Crystal; Space group; System; Functional; Remark; Result
arsenopyrite-type rhodium diantimonide; -; -; PET-MAD-S 1.6 (machine-learned potential); -; E_f -0.51 eV per atom
Cu₂CoMo; P4/mmm; cell parameters taken from MoCoNi₂; MS1; -; calculated band gap 0.00 eV
CoHf₂Si₂; C2/m; -; BEEF-vdW; doubtful: it includes the strain energy of another functional's geometry; E_f -0.83 eV per atom
Mg2In2O5; P63/mmc; -; DFT-r2SCAN; -; atomic volume 13.0 Å^3/atom
Pt₁₄CrNb; P1̄; -; SevenNet-0 (machine-learned potential); -; atomic volume 15.7 Å^3/atom
sodium chromate; R3̄; +0.5% (0001) biaxial strain; DFT-HSE06; -; calculated Eg (direct) 4.417 eV
C₂N₂O₆S₂; C2/c; -; rVV10; doubtful; reciprocal of the direction-averaged inverse hole effective mass 7.732 mₑ
NbYN₂; P3m1; ordered, space group P3m1, 12% unlike pairs; MACE-MPA-0 (machine-learned potential); -; E_f -1.29 eV per atom
Zn₂LaSrSi₂; P3̄m1; +0.75% (0001) biaxial strain; LAK; -; mean density of states in a window of roughly ±0.2 eV centred on EF 0.360 states/eV per atom
Pb₃SeTe₂; P3̄m1; -; DFT-r2SCAN; -; "ρ 8.022 g/cm^3; nearest-neighbor distance averaged over all atoms 3.185 Å; a-axis length 4.536 Å; lattice constant c 11.10 Å; average distance from the Pb site to the atoms in its nearest-neighbour shell 3.199 Å"
Zr₄Sn₄CN; C2/m; -; DFT-PBEsol; -; mean density of states in a window of roughly ±0.2 eV centred on EF 0.816 states/eV per atom
Ga₄SnS₇; Pc; biaxially strained by +2% in the (001) plane, cell otherwise fixed; DFT-r2SCAN; -; me* 0.37 mₑ
PbHg3S4; P-43m; -; BLYP; doubtful; total (electronic + ionic) dielectric constant 21.5
InNiLi₂; F4̄3m; cell parameters taken from Li₂PtIn; vdW-DF-cx; doubtful: differences from other cells or methods may come from unequal k-meshes, smearings or other settings; "Hill shear modulus 24.34 GPa; E_Hill 61.51 GPa; elastic stiffness coefficient c11 57.85 GPa; elastic stiffness coefficient c12 36.04 GPa; elastic stiffness coefficient c44 41.33 GPa"
Hg₃CdZnS₂Te₃; Pm; +1% (001) biaxial strain; MACE-MPA-0 (machine-learned potential); -; atomic volume 31.8 Å^3/atom
PbMn₃; P4mm; -; DFT-r2SCAN; -; atomic volume 17.9 Å^3/atom